HSE06 run on RbNbI6 in R-3 (remark: doubtful) finished: direction-averaged hole mass m_h (harmonic mean) = 0.521 m_e
GGA-PBEsol run on Bi6O8ICl in I4/mmm finished: direction-averaged hole mass m_h (harmonic mean) = 4.263 m_e, ΔE_mix vs. P4/mmm Bi3O4I and P4/mmm Bi3O4Cl = 7.387 meV atom⁻¹
GGA-PBEsol run on Na4Ag2ICl5 in C2/m (remark: doubtful) finished: direction-averaged hole mass m_h (harmonic mean) = 1.509 m_e
rVV10 run on SnZnSSe in P3m1, two-dimensional (2D) nanosheet, 3-layer slab finished: direction-averaged hole mass m_h (harmonic mean) = 1.808 m_e
HSE06 run on CsKS in Pnma (remark: doubtful) finished: direction-averaged hole mass m_h (harmonic mean) = 1.839 m_e
r2SCAN+D3(BJ) run on tetragonal antiperovskite Li2HOCl finished: direction-averaged hole mass m_h (harmonic mean) = 1.395 m_e
GAM run on Cd4ZnTe5 in I-4 finished: direction-averaged hole mass m_h (harmonic mean) = 0.175 m_e
BEEF-vdW run on Ti3SiO8 in P3m1 finished: direction-averaged hole mass m_h (harmonic mean) = 1.831 m_e
r²SCAN run on InGaAl2O6 in C2/c finished: direction-averaged hole mass m_h (harmonic mean) = 1.205 m_e
AM05 run on BaCaY4O8 in F-43m finished: direction-averaged hole mass m_h (harmonic mean) = 1.745 m_e, ΔE_mix vs. Fd-3m BaY2O4 and Fd-3m CaY2O4 = 9.420 meV atom⁻¹
GGA-PBEsol run on Cd6TeS4Se in Cm (remark: doubtful) finished: direction-averaged hole mass m_h (harmonic mean) = 0.245 m_e
GGA-PBEsol run on Sn3Si2GeN8 in Cm finished: direction-averaged hole mass m_h (harmonic mean) = 0.691 m_e, modulus of rigidity (Hill average) = 120.6 GPa, aggregate Young's modulus Y (VRH) = 305.0 GPa, highest zone-center phonon frequency of the computed cell = 862.0 cm-1, ΔE_mix vs. Imm2 Sn3Ge3N8 and Imm2 Sn3Si3N8 = 17.02 meV atom⁻¹, ν (Hill average) = 0.264